{"compound": "Mn2Pd3Al", "space_group": "P4mm", "system": "no spin", "method": "MS-PBEl", "density of states within about 0.4 eV of the Fermi level [states/eV per atom]": 1.237}
{"compound": "rhombohedral Mn4Co8Ge3Si", "space_group": "#166", "method": "PBEsol", "density of states within about 0.4 eV of the Fermi level [states/eV per atom]": 0.396, "spin polarisation near the Fermi level [%]": 62.86, "largest spin moment on one atom [μB]": 2.999}
{"compound": "orthorhombic NbMoSi", "space_group": "#62", "method": "vdW-DF2", "density of states within about 0.4 eV of the Fermi level [states/eV per atom]": 0.694}
{"compound": "trigonal ZrW2PtS8", "space_group": "#156", "method": "r2SCAN+rVV10", "density of states within about 0.4 eV of the Fermi level [states/eV per atom]": 0.259}
{"compound": "hexagonal Sc3SnO2", "space_group": "#194", "system": "+2.25% shear deformation between [0001] and [1-100]", "method": "LDA", "density of states within about 0.4 eV of the Fermi level [states/eV per atom]": 0.488}
{"compound": "rhombohedral Sn7Ge2Si5", "space_group": "#160", "method": "r2SCAN", "density of states within about 0.4 eV of the Fermi level [states/eV per atom]": 0.085}
{"compound": "orthorhombic Sn2Si4C5Ge", "space_group": "#25", "system": "15 GPa", "method": "r2SCAN+SOC", "density of states within about 0.4 eV of the Fermi level [states/eV per atom]": 0.079}
{"compound": "trigonal Hf3TiS5Se3", "space_group": "#156", "method": "LDA", "density of states within about 0.4 eV of the Fermi level [states/eV per atom]": 0.182}
{"compound": "tetragonal BaVO2H", "space_group": "#123", "method": "PBEsol", "density of states within about 0.4 eV of the Fermi level [states/eV per atom]": 0.484, "largest spin moment on one atom [μB]": 1.271}
{"compound": "Pt16BiSb", "space_group": "C2/m", "method": "SOGGA11", "density of states within about 0.4 eV of the Fermi level [states/eV per atom]": 0.973}
{"compound": "trigonal WV3S2Se6", "space_group": "#156", "method": "r2SCAN+SOC", "density of states within about 0.4 eV of the Fermi level [states/eV per atom]": 0.248, "largest spin moment on one atom [μB]": 1.098, "largest orbital moment on one atom, in size [μB]": 0.009}
{"compound": "Sc3In3SnSe8", "space_group": "R-3m", "system": "at 2 GPa", "method": "r2SCAN", "density of states within about 0.4 eV of the Fermi level [states/eV per atom]": 0.195}
{"compound": "trigonal Mo4IrRhAl6", "space_group": "#164", "method": "r2SCAN", "density of states within about 0.4 eV of the Fermi level [states/eV per atom]": 0.475}
{"compound": "tetragonal Ba4Zn6TlCdSn8", "space_group": "#121", "method": "PBEsol", "density of states within about 0.4 eV of the Fermi level [states/eV per atom]": 0.280}
{"compound": "tetragonal AlGaSnBi2", "space_group": "#131", "method": "HSE06", "density of states within about 0.4 eV of the Fermi level [states/eV per atom]": 0.417}
{"compound": "monoclinic Nb2V2Cr6CoNi", "space_group": "#10", "method": "PBEsol", "density of states within about 0.4 eV of the Fermi level [states/eV per atom]": 1.300}